Q: What does PBEsol+DMFT give for Ta₄Nb₂C₃ [P3m1]?
A: The largest long-lived d-shell local moment in the paramagnetic state is 0.055 μB, the largest instantaneous d-electron local moment is 1.680 μB and the quasiparticle mass enhancement 1/Z is 1.029.

Q: What does r2SCAN+D3(BJ) give for SeS₂ [R-3m]?
A: The calculated electronic band gap is 0.79 eV.